Calculations on Ge₂SSe (space group Pmn2₁, #31) with GLLB-SC yield a hole effective mass (harmonic mean over directions) of 0.405 m_e.
Calculations on pyrochlore La2Ti2O7 (space group Fd-3m) (+1% biaxial strain in the (001) plane) with PBE yield a hole effective mass (harmonic mean over directions) of 0.665 m_e, an E(ε) − E(0) of 2.219 meV/atom and a mean in-plane normal stress in the tension-positive convention of 2.908 GPa.
With LDA, we obtain for GaO₃Sc (space group R32, #155) (cell parameters taken from InGaO₃) (remark: doubtful) a hole effective mass (harmonic mean over directions) of 1.192 m_e.
With PBEsol+SOC, we obtain for fluorite CdF2 (space group Fm-3m) (-3% uniaxial strain along [110]) (remark: doubtful) a hole effective mass (harmonic mean over directions) of 2.864 m_e.
With PW91, we obtain for C₂SiSn (space group P3m1, #156) (uniaxial [0001] strain of -3%) a hole effective mass (harmonic mean over directions) of 0.555 m_e.
With LDA, we obtain for niobium pentoxide (space group Pmm2, #25) (+0.5% isotropic strain within the (010) plane) a hole effective mass (harmonic mean over directions) of 1.893 m_e.
With PBE, we obtain for Mo₃Te₈W (space group Imm2, #44) (uniaxial [100] strain of +1%, laterally clamped) a hole effective mass (harmonic mean over directions) of 1.252 m_e.
Calculations on CdTe₂Zn (space group P3m1, #156) (uniaxial [112̄0] strain of -1%) with rev-vdW-DF2 yield a hole effective mass (harmonic mean over directions) of 0.141 m_e, an E(ε) − E(0) of 0.376 meV/atom and a uniaxial tensile stress (negative in compression) of -0.414 GPa.
Calculations on InN₃ScY (space group Imm2, #44) with r2SCAN (remark: doubtful) yield a hole effective mass (harmonic mean over directions) of 0.626 m_e.
With WC, we obtain for rutile (titanium dioxide) ([110], [001] shear strain component = +1.8%) a hole effective mass (harmonic mean over directions) of 2.884 m_e. Measurements on unstrained TiO2 (anatase, I41/amd) find a hole mass of 0.8 m_e (298 K).
Calculations on AlGaP2 (space group P3m1) with PW91 yield a hole effective mass (harmonic mean over directions) of 0.325 m_e.
Calculations on NaBiTi2O6 (space group P4mm) (+1.5% biaxial strain in the (001) plane) with r2SCAN yield a hole effective mass (harmonic mean over directions) of 1.560 m_e.
Calculations on Al₂As₂GaSb (space group P3m1, #156) with r2SCAN+rVV10 (remark: doubtful: the gap is so narrow that the bands may be inverted) yield a hole effective mass (harmonic mean over directions) of 0.189 m_e.
Calculations on ZnCdGaAl3O8 (space group R3m) (-1.5% biaxial strain in the (0001) plane) with PBEsol yield a hole effective mass (harmonic mean over directions) of 0.930 m_e, an E(ε) − E(0) of 5.141 meV/atom and a mean in-plane normal stress in the tension-positive convention of -5.452 GPa.
With PBE, we obtain for GeN₈Si₄Ti (space group F4̄3m, #216) (remark: doubtful) a hole effective mass (harmonic mean over directions) of 1.217 m_e.
With LDA (VWN), we obtain for NaLaTi2O6 (space group P4/mmm) (remark: doubtful) a hole effective mass (harmonic mean over directions) of 1.236 m_e.